Calculations on amorphous Co54Nb20P17Fe9 with r²SCAN (remark: a learned potential made the glass) yield a mass per unit volume of 8.173 g cm⁻³, a mean coordination number of 12.1, a mean bond length of 2.589 Å and a ΔE_f of -0.186 eV per atom. Calculations on melt-quenched amorphous Hf₀.₅Lu₀.₃₉Si₀.₁₁O₀.₇₇N₀.₆₉ with r²SCAN with HSE06's shift (remark: a learned potential made the glass) yield a theoretical Tauc gap energy E_T of 3.41 eV and a RI at 633 nm of 2.307. Calculations on amorphous As13Ge11Se76 with r²SCAN (remark: a learned potential made the glass) yield a total dielectric constant (electronic + ionic) of 8.22. Calculations on melt-quenched amorphous Al₂O₃-SiO₂-La₂O₃ (molar ratio 30.7:57.1:12.1) with a learned potential yield a density (d) of 3.287 g cm⁻³, a number of atoms per unit volume of 72.59 atoms/nm³ and an average cation CN of 4.634. Calculations on melt-quenched amorphous SnO₂-ZnO-SiO₂ (molar ratio 61:24:15) with r²SCAN (remark: a learned potential made the glass) yield a total dielectric constant (electronic + ionic) of 13.0. Calculations on melt-quenched amorphous Zn₀.₈Ga₀.₁₄In₀.₀₆O₁.₁ with r²SCAN with HSE06's shift (remark: a learned potential made the glass) yield a RI at 633 nm of 2.067. With r²SCAN, we obtain for melt-quenched amorphous As₄₈Se₃₅Ga₁₇ (remark: a learned potential made the glass) a total dielectric constant (electronic + ionic) of 15.0. Calculations on amorphous Sn68Si22Mg10 oxide with r²SCAN (remark: a learned potential made the glass) yield a total dielectric constant (electronic + ionic) of 11.4. Calculations on melt-quenched amorphous SiO₁.₂₆N₀.₄₉ with r²SCAN with HSE06's shift (remark: a learned potential made the glass) yield a theoretical Tauc gap energy E_T of 5.53 eV and a RI at 633 nm of 1.642. Calculations on melt-quenched amorphous Se₄₀.₉S₂₀.₁As₂₀Ge₁₉ with a learned potential yield a density (d) of 3.712 g cm⁻³, a number of atoms per unit volume of 33.11 atoms/nm³ and a mean coordination number of 2.595. With r²SCAN, we obtain for melt-quenched amorphous In₂O₃-GeO₂-ZnO (molar ratio 41.8:39.7:18.4) (remark: a learned potential made the glass) a total dielectric constant (electronic + ionic) of 14.7. Calculations on melt-quenched amorphous Y₂O₃/La₂O₃-doped HfO₂ (5.5 mol% Y₂O₃ and 4.4 mol% La₂O₃) with r²SCAN with HSE06's shift (remark: a learned potential made the glass) yield a theoretical Tauc gap energy E_T of 5.51 eV and a RI at 633 nm of 2.075.